Simulation summary

Tl2InTiBr6 (#2); r²SCAN+U+rVV10; conduction-band effective mass 2.10 mₑ
Na2SrAsH (#123); r²SCAN; conduction-band effective mass 0.44 mₑ
Ca2NBr (#166); r²SCAN; conduction-band effective mass 0.61 mₑ
RbPbCl3 (#148); r²SCAN+rVV10; conduction-band effective mass 0.87 mₑ
Rb2ReBr4F2 (#12); r²SCAN+rVV10; conduction-band effective mass 15.00 mₑ
Ag3GeF7 (#8); r²SCAN; conduction-band effective mass 0.59 mₑ
Ag5Cu3HP4O16 (#15); r²SCAN; conduction-band effective mass 17.00 mₑ
C2H4N6O2 (#15); r²SCAN+rVV10; conduction-band effective mass 14.00 mₑ
Sc2S3 (R-3m); r²SCAN+rVV10; conduction-band effective mass 0.86 mₑ
CsCo2SbBr8 (R-3); r²SCAN+U+rVV10; conduction-band effective mass 10.00 mₑ
Bi2RhS4Cl (#12); r²SCAN+rVV10; conduction-band effective mass 0.37 mₑ
Cs2CaYbSb2 (#115); r²SCAN+rVV10; conduction-band effective mass 0.41 mₑ
Zr(SeO4)2 (#62); r²SCAN; conduction-band effective mass 0.83 mₑ
C19H31ClN2O (#1); r²SCAN+rVV10; conduction-band effective mass 15.00 mₑ
TlCuRhCl6 (#5); r²SCAN+rVV10; conduction-band effective mass 4.70 mₑ
Li2AgVCl6 (#146); r²SCAN+U; conduction-band effective mass 7.90 mₑ
K5NaCl6 (#12); r²SCAN+rVV10; conduction-band effective mass 0.45 mₑ
Ca2GeSiN4 (#82); r²SCAN; conduction-band effective mass 0.39 mₑ
Ge2O3(SO4) (Pmn21); r²SCAN+rVV10; conduction-band effective mass 0.55 mₑ
InSbO3 (#148); r²SCAN+rVV10; conduction-band effective mass 1.40 mₑ
Rb4VSe4 (P42/nmc); r²SCAN+rVV10; conduction-band effective mass 7.80 mₑ
Co2VS3 (#11); r²SCAN+rVV10; conduction-band effective mass 5.50 mₑ
Sr3BiN (#221); r²SCAN+rVV10; conduction-band effective mass 0.28 mₑ
C10H10F6N2PPd (#2); r²SCAN+rVV10; conduction-band effective mass 18.00 mₑ